DFT results

Compound & Space group & System & Theory & Remark & Static dielectric constant & experiment \\
\hline
ordered Sr$_{0.5}$Ca$_{0.5}$Mg$_2$PAs & Cm, monoclinic & - & PBEsol & - & 15.2 & - \\
moganite (SiO2) & C2/c & +3% biaxial strain in the (100) plane, other dimensions held & PBEsol & - & 4.4 & unstrained SiO2 (amorphous, fused silica): static permittivity 3.78 \\
ZnLa$_2$BaS$_5$ & I4/mcm, tetragonal & - & r2SCAN & - & 21.1 & - \\
ordered SrCaMgAs$_{1.5}$P$_{0.5}$ & Cm, monoclinic & - & PBEsol & doubtful & 17.6 & - \\
10H-SiC & P3m1, trigonal & biaxially strained by +1% in the (10$\bar{1}$0) plane, cell otherwise fixed & r2SCAN & - & 10.0 & unstrained SiC (cubic): static permittivity 9.72 (298 K, from infrared) \\
VInO$_4$ & I4$_1$/a, tetragonal & - & r2SCAN+D3(BJ) & - & 19.6 & - \\
NaTe & P$\bar{1}$, triclinic & - & r2SCAN & doubtful: two programs disagree under PBEsol & 10.9 & - \\
BiTaLi$_2$O$_6$ & R3, rhombohedral & biaxially strained by +0.5% in the (0001) plane & PBEsol & - & 31.8 & - \\